According to transition-state theory on rev-vdW-DF2//r2SCAN+rVV10, MoCl5 adsorbed on a full inhibitor layer of butylphosphonic acid (bound by BuPO3H2 + OH* → PC4H10O3* + H2O; 5.4 per nm²), less one molecule per cell, on amorphous Al₂O₃ surface with an OH density of 7.2 nm⁻² (1.11 nm² cell, gas at 10 Pa) (remark: not checked against measurements; one patch of a glass that a learned potential made; the reference layer relaxed to a lower form; the slab has a lower form; with estimated vibrations) has a common logarithm of the fraction of sites occupied by the intact molecule at equilibrium at 400 °C, disregarding reactions of -7.0.